With LAK, we obtain for Rb₂CaSn₂Se₄ (C2/m) (remark: doubtful: it includes the strain energy of another functional's geometry) a formation energy of -1.16 eV/atom.
Calculations on Fe at the Ni position (Fe_Ni) (12-fold site) in Ca₃Ni₇B₂ (C2/m) (on 1 of 21 sublattice sites) with r²SCAN yield a lattice constant a of 8.837 Å, a lattice constant b of 5.119 Å, a lattice constant c of 7.629 Å, a mean distance from the doped site to its 2 nearest neighbours of 2.058 Å and a change in volume per atom of 0.527 %.
With optB88-vdW, we obtain for LiSr3Ru2O9 (P-3) a density of states within about 0.4 eV of the Fermi level of 0.584 states/eV per atom.
Calculations on the (001) surface of Sc3Se2S (Immm) (17.1 Å film) with r²SCAN yield a density of states within about 0.2 eV of the Fermi level of 0.493 states/eV per atom.
Calculations on the (10-10) surface of Pd2Ga2Al (P-3m1) (11.0 Å film) with rev-vdW-DF2 yield a density of states within about 0.2 eV of the Fermi level of 0.394 states/eV per atom.
With r²SCAN, we obtain for Co at the Ni position (Co_Ni) in Zr₂Ti₃Ni₂ (C2/m) (on 1 of 8 sublattice sites) a substitution energy of 0.20 eV.
With HSE12s, we obtain for the (010) surface of K2HSBr (P21/m) (14.4 Å film) a calculated band gap of 4.11 eV.
Calculations on a neutral Cu interstitial defect (Cuᵢ) in Ca₆TiO₈ (Fm-3m) (supercell size: 30 atoms) with PBEsol (remark: doubtful) yield a net spin moment of the cell of 0.334 μB and a largest spin moment on one atom of 0.059 μB.
With vdW-DF2, we obtain for YCu₃Al₂ (Cmcm) a density of states within about 0.4 eV of the Fermi level of 0.435 states/eV per atom.
Calculations on neutral antisite Pt on the Ge sublattice (Pt_Ge) in Zr₂PtGe₂ (P4/mbm) (supercell size: 30 atoms) with r²SCAN yield a mean outward shift of the defect site's first shell of neighbours of 0.012 Å and a largest shift of a host atom of 0.144 Å.
Calculations on Co substituting for Fe in YFeIrSi2 (I-4m2) (1 in 5) with PBEsol yield a substitution energy of -0.33 eV.
Calculations on the FeRhNi₂ (100) surface (I4/mmm) (8.9-Å-thick slab) with HSE06 yield a density of states within about 0.2 eV of the Fermi level of 0.307 states/eV per atom, a spin polarisation near the Fermi level of -26.12 % and a largest spin moment on one atom of 3.463 μB.